First-principles data

compound & case & functional & remark & Ga 2p BE shift vs. the defect-free film's Ga mean (average of 16 sites) [eV] & Ga 2p chemical shift with respect to the average Ga 2p binding energy in the defect-free film, lowest of 16 sites [eV] & Ga 2p chemical shift with respect to the average Ga 2p binding energy in the defect-free film, highest of 16 sites [eV] & 1-sigma scatter of the gallium 2p core-electron binding energy shift (ΔCEBE) across 16 sites [eV] & avg. ΔBE(Ga 2p) (13 sites bonded to 4 O, vs. mean Ga BE of the defect-free film) [eV] & avg. ΔBE(Ga 2p) (3 sites bonded to 5 O, vs. mean Ga BE of the defect-free film) [eV] \\
\hline
low-density amorphous InGaZnO4 (5.53 g/cm³) & random atom, defect-free & r2SCAN ΔSCF & not checked against measurements; a learned potential made the glass & 0.01 & -0.70 & 0.50 & 0.30 & 0.01 & 0.02 \\